DFT results

According to DFT (r2SCAN), bcc Mo asymmetric Σ75 (3 -4 0)/(2 -11 10) GB, 52.2° misorientation, with interstitial N (site 104 of 147, sorted from most to least stable with an ML potential, 0.67 solute atoms nm⁻²) has a shortest N–Mo interatomic distance of 1.96 angstrom, a Bader partial charge on the N solute of -1.54 e and a Voronoi polyhedron volume of the N impurity of 9.4 Å³.